* As3 Sb1 Se2 Y6 (C2/m, monoclinic): r2SCAN+rVV10 interband ε2 (0.5 eV) 3.2, interband ε2 (0.75 eV) 1.1, interband ε2 (1 eV) 0.91, interband ε2 (1.25 eV) 1.7, interband ε2 (1.5 eV) 2.2, interband ε2 (2 eV) 4.3